Within HSE06, an O vacancy with 2 of its neighboring O swapped for 2 N, near the a-HfO$_{2}$/a-InGa$_{3}$Zn$_{2}$O$_{8}$ interface (0.7 Å into the a-InGa$_{3}$Zn$_{2}$O$_{8}$ from interface 1) (remark: one site in one model; a metastable level; the glass itself may hold the carrier; the defect moves or rebonds away from this site; includes a wider rearrangement of the stack; this method missed its lab check) is found to have a transition level above valence band of amorphous InGa3Zn2O8 (+2/+1) of 2.56 eV and a transition level above valence band of amorphous InGa3Zn2O8 (+1/0) of 1.99 eV. Within TASK, interstitial O near the a-Al$_{2}$O$_{3}$/a-InGa$_{3}$Zn$_{2}$O$_{8}$ interface (0.9 Å into the amorphous InGa3Zn2O8 from interface 2, bonded to 1 Al + 1 In + 1 O at charge +2, bonded to 1 Ga + 1 In + 1 Zn at charge -2) (remark: one site in one model; a metastable level in HSE06; the glass itself may hold the carrier; includes a wider rearrangement of the stack; the defect moves or rebonds away from this site; not converged with the cell's size; its depth differs with its charge; the same calculation in HSE06 missed its lab check) is found to have a transition level above valence band of amorphous InGa3Zn2O8 (0/-1) of 0.44 eV and a transition level above valence band of amorphous InGa3Zn2O8 (-1/-2) of 0.46 eV.